Calculated properties

Within rev-vdW-DF2, rhombohedral GeSb₂S₄ (space group R3m, no. 160) is found to have an enthalpy of formation of -0.32 eV atom⁻¹.